{"compound": "gaseous CoO", "system": "name: cobalt monoxide", "method": "PBE0-D3(BJ)//ωB97X-D3(BJ)", "remark": "not checked against measurements", "first vertical ionization energy [eV]": 8.59, "first adiabatic ionization energy [eV]": 8.59, "vertical EA [eV]": 1.53}
{"compound": "corundum (Al2O3)", "system": "point defect P_Al", "method": "HSE", "d_min(P–O), q = +2 [Å]": 1.68, "P dopant offset from the lattice site at q = +2 [Å]": 0.11, "d_min(P–O), q = 0 [Å]": 1.71, "P dopant offset from the lattice site at q = 0 [Å]": 0.27, "d_min(P–O), q = -1 [Å]": 1.88, "P dopant offset from the lattice site at q = -1 [Å]": 0.63}
{"compound": "single Mn atom on suspended graphene with a one-ring pore (six C atoms removed) and O substituted at its 6 rim sites", "method": "RPBE on r2SCAN+rVV10 geometries", "remark": "not checked against measurements", "activation energy for penetration of the sheet from the site where it lands [eV]": 1.05}
{"compound": "isolated neutral In–Cs atom pair", "system": "most stable electronic state found within the spin-unrestricted approach", "method": "scalar-relativistic r2SCAN", "N↑ − N↓ at 2.8 Å separation": 2, "N↑ − N↓ at 3 Å separation": 2}
{"compound": "amorphous In-Ga oxide (In:Ga = 3:1)", "system": "O atom (bonded to 3 In and 1 Ga; 2.79 Å from the defect) at interstitial H (charge -1; as H on metal; nearest metals In at 1.8 Å, In at 1.9 Å, Ga at 2.8 Å, Ga at 3.0 Å and Ga at 3.7 Å)", "method": "r²SCAN", "remark": "such values missed their lab check; a learned potential made the glass; usually not the lowest form at this charge", "¹⁷O C_Q [MHz]": 2.15, "asymmetry η_Q of the quadrupole coupling tensor": 0.59}
{"compound": "non-crystalline Ga2O3", "system": "O atom (neighbours Ga at 1.79 Å (which has 3 O), Ga at 1.90 Å (5 O), Ga at 2.21 Å (5 O); 2.64 Å from the defect) at an O vacancy holding one H (charge 0; as H on metal; the missing O was bonded to 3 Ga; nearest metals Ga at 1.1 Å, Ga at 1.8 Å, Ga at 3.0 Å, Ga at 3.5 Å and Ga at 3.7 Å)", "method": "r²SCAN", "remark": "a learned potential made the glass; this form is never the stable one in HSE06", "l = 0 component of the spin population in the atom's PAW augmentation sphere [electrons]": 0.004, "α minus β p-electron population in the atom's PAW sphere [electrons]": 0.091}
{"compound": "subsurface H_i beneath Al/Rh-terminated RhAl(110)", "system": "least tightly bound of 8 adsorbed H per cell (10.6 per nm²), incorporated at its most favorable site 2.15 to 4.3 Å into the slab, with the others kept on the surface", "method": "r2SCAN+rVV10 on rescaled rev-vdW-DF2 geometries", "remark": "the same calculation in rev-vdW-DF2 missed its lab check on pure metals", "ΔE relative to on-surface H [eV]": 1.52}
{"compound": "vacuum-separated Hf0.5Zr0.5O2 (110) slab containing 8 cation layers and constructed from the monoclinic structure (space group P21/c)", "system": "alternating Hf and Zr planes, -3% biaxial strain, clean surfaces", "method": "r2SCAN+rVV10", "remark": "not checked against measurements", "distance between cation planes 7 and 8, counting from the side with the higher vacuum potential [Å]": 1.360}
{"compound": "gas-phase reaction B(NH2)2(NMe2) → B(NH2)2 + NMe2", "method": "ωB97M-V//PBE0-D3(BJ)", "remark": "not checked against measurements", "bond dissociation enthalpy at 298 K [kJ mol⁻¹]": 472.1, "Gibbs energy change on reaction at 298 K and 1 bar [kJ mol⁻¹]": 418, "Gibbs energy change on reaction at 500 K and 1 bar [kJ mol⁻¹]": 381, "Gibbs energy change on reaction at 700 K and 1 bar [kJ mol⁻¹]": 345}
{"compound": "a-InGaZnO (In:Ga:Zn = 1:1:4)", "system": "O atom (bonded to 1 Ga and 3 Zn; 2.60 Å from the defect) at interstitial H (charge -1; as H on metal; nearest metals Ga at 1.6 Å, In at 2.2 Å, Zn at 2.5 Å, In at 3.4 Å and Ga at 3.5 Å)", "method": "LAK on r2SCAN geometries", "remark": "such values missed their lab check; a learned potential made the glass; usually not the lowest form at this charge; includes a lasting rearrangement of the glass", "¹⁷O C_Q [MHz]": -1.54}
{"compound": "a-InGaZnO (In:Ga:Zn = 1:3:6)", "system": "Zn atom (with a share of the trapped electrons; neighbours O at 1.93 and 1.98 Å; nearest metal Zn at 2.47 Å; 1.63 Å from the defect) at an O vacancy holding one H (charge -1; as H on metal; the missing O was bonded to 1 Ga and 3 Zn; nearest metals Zn at 1.4 Å, Zn at 1.4 Å, Zn at 1.6 Å, Zn at 3.4 Å and Zn at 3.4 Å)", "method": "HSE06 on r2SCAN geometries", "remark": "such values missed their lab check; a learned potential made the glass; metals trap two of the electrons, and in HSE06 such forms are almost never as stable as charge +1", "⁶⁷Zn NQCC (C_Q) [MHz]": 46.0, "asymmetry η_Q of the quadrupole coupling tensor": 0.38}
{"compound": "initially bare Ir(111), after adsorbing 7.9 Br per nm²", "system": "removal of one surface atom as IrBr(g), 0.76 nm² cell", "method": "RPBE//r2SCAN+rVV10", "remark": "not checked against measurements; an upper bound", "energy cost of removal at the easiest site found, with any ligands abstracted from the surface [eV]": 4.91}
{"compound": "gas-phase reaction Si(SiMe3)F3 → SiF3 + SiMe3", "method": "PBE0-D3(BJ)", "Si-Si distance to the leaving ligand in the reactant [Å]": 2.338, "total Mayer-Wiberg bond order to the leaving ligand": 0.87, "relaxed force constant of the dissociating bond [N/m]": 171, "Q_Bader(L), L = leaving ligand, reactant geometry [e]": 0.61, "electronic dissociation energy with fragments kept at their geometries in the reactant [kJ mol⁻¹]": 360}
{"compound": "perovskite SrTiO3:La,Ga (2 La_Sr + 2 Ga_Ti per 8 f.u.)", "system": "one quasi-random cell, stress-free, space group Amm2, pseudocubic axes a ≤ b ≤ c, single domain at 0 K and fixed strain", "method": "DFT-LDA", "remark": "the same calculation in r2SCAN+rVV10 missed its lab check; functionals disagree over twofold along one direction; functionals disagree on whether it's polar; the cell is polar, so this may be a frozen ferroelectric's response; omits the quantum motion that keeps real SrTiO3 non-polar", "⟨ε_s⟩": 159, "static relative permittivity along the a axis": 220, "static κ along the b axis": 129, "static dielectric constant along c": 129}
{"compound": "an O vacancy with added 2 F near the interface of amorphous Al2O3 on amorphous InGaZnO4", "system": "2.4 Å into the amorphous InGaZnO4 from interface 1", "method": "HISS", "remark": "one site in one model; shallow levels aren't counted", "q for E_VBM ≤ E_F ≤ E_CBM in a-InGaZnO4 [e]": 0.00}
{"compound": "the gas-phase dissociative electron attachment e⁻ + CuI2 → CuI⁻ + I", "method": "CCSD(T)//ωB97X-D3(BJ)", "remark": "not checked against measurements", "thermodynamic threshold (T = 0 K) [eV]": 0.10}
{"compound": "gas-phase bond fission of SiFBr2I yielding SiFBrI + Br", "method": "CCSD(T)//ωB97X-D3(BJ)", "remark": "not checked against measurements", "bond strength (BDE, 0 K) [eV]": 3.85}
{"compound": "HF attack in water that cleaves the Si–N bond at the SiH-NH corner of a Si4(NH)6 cage (a model of silicon nitride with the other corners H-capped)", "system": "3 additional explicit H₂O, etchant at 1 mol L⁻¹, associative reaction path", "method": "ωB97M-V/C-PCM//B3LYP-D4", "remark": "this method missed its lab check; the change with temperature is unreliable; ωB97M-V's Si-N barriers are far below those from measured etch rates", "per-bond log10 TST rate (rate in s⁻¹) for 1 M etchant at T = 80 °C": 7.2}
{"compound": "reaction HSO2(g) + e⁻ → SO2⁻(g) + H(g)", "method": "r2SCAN-D4//ωB97X-D3(BJ)", "remark": "not checked against measurements", "thermodynamic threshold (T = 0 K) [eV]": -0.28}
{"compound": "HBr/(2×2)-O/Ru(0001) with a quarter monolayer of hcp-site O", "system": "coverage 0.99 × 10¹⁴ cm⁻², molecular state", "method": "RPBE", "remark": "not checked against measurements; at best metastable, as a reacted form is lower in r2SCAN+rVV10", "adsorption energy (negative if bound) [eV]": -0.13}
{"compound": "GaAs", "space_group": "F-43m, cubic", "system": "Si_Ga at the Ga core of the 30° Shockley partial dislocation, Burgers vector 1/6⟨112⟩, line along ⟨110⟩, glide plane (111), core structure: glide set, with its core atoms paired along the line, one defect per 16.0 Å of line", "method": "HSE06 on r2SCAN geometries", "remark": "the same calculation in r2SCAN missed its lab check in Si; includes the potential of a charged line, which depends on the cell", "defect–dislocation interaction energy, attraction counted as positive, Fermi energy 0.42 eV above the valence band edge [eV]": 0.67, "defect–dislocation interaction energy, attraction counted as positive, Fermi energy 1.27 eV above the valence band edge [eV]": 0.67}
{"compound": "α-cristobalite SiO2(101) with 4.9 Q3 silanols (single Si-OH) per nm²", "system": "reaction O-SiH3* + NH3 → O-SiH2(NH2)* + H2 (co-reactant's ligand exchange; following O-H* + SiH3(NiPr2) → O-SiH3* + HNiPr2; the grafted Si is bonded to one O of the surface), surface cell area 1.63 nm²", "method": "ωB97M-V//r2SCAN+rVV10", "remark": "r2SCAN+rVV10 missed its lab check on barriers; a higher saddle may lie on the way", "surface reaction barrier from the adsorbed reactant, E_act [eV]": 1.44, "E_TS − E(separated reactants) [eV]": 0.79, "energy barrier of the reverse surface reaction, from adsorbed products [eV]": 1.71}
{"compound": "GaN", "system": "(F_i–H_i) defect complex, charge 0, Cs symmetry, local vibrational mode: the 2nd highest of 8, a bend or wag of H across its bond to N", "method": "r²SCAN", "wave number within the harmonic approximation [cm-1]": 1030, "harmonic wavenumber after ¹⁴N → ¹⁵N isotope substitution at an N site 1.01 Å from the defect H atom [cm-1]": 1029}
{"compound": "Si diffusion along the Σ9 (221)[1-10] symmetric tilt grain boundary in fcc Cu", "method": "r²SCAN", "remark": "this method missed its lab check", "Q along [1-10] (formation + migration) [eV]": 1.13, "Q along [11-4] (formation + migration) [eV]": 1.39, "activation energy in the easiest direction minus the bulk value [eV]": -0.68, "ΔQ + E_seg for the direction of lowest activation energy, with ΔQ = Q_gb − Q_bulk [eV]": -0.90}
{"compound": "wurtzite GaN with Be on 6.25% of the cation sites and compensating vacancies on 2.08% of the N sites", "system": "stress-free, one quasi-random Ga45Be3N47 cell, uniform polarization reversal through the layered hexagonal structure", "method": "HSE06 on r2SCAN+rVV10 geometries", "remark": "not checked against measurements", "switching barrier E_b [meV per formula unit]": 450.3}
{"compound": "SiC", "space_group": "F-43m, cubic", "system": "(111) lamella of four hexagonal-stacked layers, both boundaries taken together, periodic images 55 Å apart", "method": "TASK on r2SCAN geometries", "remark": "not checked against measurements; not converged with the faults' spacing", "calculated BGN [eV]": 0.168, "VBM shift relative to the perfect crystal [eV]": 0.159, "conduction band offset relative to the perfect crystal (positive upward) [eV]": -0.010}
{"compound": "a 4-layer stack of WS2 in AbA BcB CbC BcB stacking", "system": "sites lettered from the bottom, anions in capitals", "method": "rev-vdW-DF2 with spin-orbit coupling", "remark": "not checked against measurements", "layer-projected weight of the conduction band minimum (CBM) on layer 1 from the bottom [%]": 34, "layer-projected weight of the conduction band minimum (CBM) on layer 2 from the bottom [%]": 41, "layer-projected weight of the conduction band minimum (CBM) on layer 3 from the bottom [%]": 16, "layer-projected weight of the conduction band minimum (CBM) on layer 4 from the bottom [%]": 10}
{"compound": "tetragonal (P42/nmc) phase of HfO2 doped with Be on 3.12% of cation sites, with 1.56% of the O sites vacant for charge compensation", "system": "zero external stress, random alloy modelled by one Hf31BeO63 SQS", "method": "HSE06 on r2SCAN+rVV10 geometries", "remark": "not checked against measurements; the tetragonal cell is distorted, and is tetragonal only on average", "calculated electronic band gap (counting any defect levels) [eV]": 6.14}
{"compound": "clean Mo(110) surface", "system": "reaction Ru(EtCp)(NC4H4) → Ru(EtCp)* + NC4H4* (Ru(EtCp)(NC4H4) = (ethylcyclopentadienyl)(pyrrolyl)ruthenium), in-plane cell area 1.12 nm², pressure of the gas 10 Pa", "method": "transition-state theory on rev-vdW-DF2//r2SCAN+rVV10", "remark": "this method missed its lab check on sticking probabilities; a higher saddle may lie on the way; the adsorbed molecule has a nearly broken bond; the product can fall back, so it assumes a further step that takes 1 s", "log10 of net reaction events per site per second at 150 °C, disregarding competing reactions": -0.1, "log10 of net reaction events per site per second at 250 °C, disregarding competing reactions": -0.1, "log10 of net reaction events per site per second at 350 °C, disregarding competing reactions": 0.0, "log10 of net reaction events per site per second at 450 °C, disregarding competing reactions": 0.0}
{"compound": "vacuum-separated HfO2 (-111) slab containing 6 cation layers and constructed from the monoclinic structure (space group P21/c)", "system": "bare, doped with 2 N for O and 1 O vacancy per 44 Å² cell, dopants in the middle layers", "method": "one-shot HSE06 on r2SCAN+rVV10 orbitals and geometries", "remark": "not checked against measurements; the k-mesh can miss a band edge", "IP (surface with the higher vacuum level) [eV]": 7.61, "IE (lower-E_vac face) [eV]": 7.32, "electron affinity (EA) at the higher-vacuum-level face [eV]": 3.34, "electron affinity E_ea of the termination with the lower vacuum energy [eV]": 3.04, "calculated electronic band gap (counting any surface states) [eV]": 4.28}
{"compound": "β-Si3N4(0001) with 6.0 OH and 6.0 NH per nm²", "system": "etch step (*N)2(*NH)SiF + HF(g) + HF(g) → (*N)(*NH)SiF2 + *NH + HF(g) (HF breaking the Si-N back bond (to *N), with a second HF as the proton's relay), 1.50 nm² cell", "method": "transition-state theory on HSE06-D3(BJ)//r2SCAN+rVV10 with a CCSD(T) cluster correction", "remark": "r2SCAN+rVV10 missed its lab check on barriers; the surface is metastable, as it has a lower form", "log₁₀ of the surface reaction rate constant k (s⁻¹) from the adsorbed state at 25 °C": -9.0, "log₁₀ of the surface reaction rate constant k (s⁻¹) from the adsorbed state at 250 °C": 0.0, "log₁₀ of the surface reaction rate constant k (s⁻¹) from the adsorbed state at 600 °C": 4.7}
{"compound": "Si", "system": "point defect Au_i, μ_i = μ_i(pure element) for every species", "method": "HSE", "remark": "a lower state may be missing; not checked against measurements", "formation energy with the Fermi level at midgap [eV]": 2.69, "stable charge state q at midgap E_F [e]": 1, "defect formation energy of the +1 charge state for E_F at the valence band edge [eV]": 2.12, "defect formation energy of the 0 charge state for E_F at the valence band edge [eV]": 3.15}